Simulation summary

formula & system & functional & remark & ε(+1/-1) − E$_{VBM}$, Al$_{0.25}$Ga$_{0.75}$N [eV] \\
\hline
interstitial H near Si$_3$N$_4$ on polar Al$_{0.25}$Ga$_{0.75}$N faces & 0.1 Å deep in a-Si$_3$N$_4$ from interface 2 with the (000$\bar{1}$) N face of Al$_{0.25}$Ga$_{0.75}$N, coordination 1 N (q = +1), 1 Si (q = -1) & r2SCAN meta-GGA & one site in one model; the same calculation in HSE06 missed its lab check & 2.59 \\